First-principles data

Within PBE+D3(BJ), a free-standing 2D crystal of HfSnS₂Se₂ [Pm] (number of layers: 2) is found to have a mean distance to the nearest neighbour of 2.582 Å, a height between the outermost atoms of 9.101 Å and a mean spacing of the layers of 6.003 Å.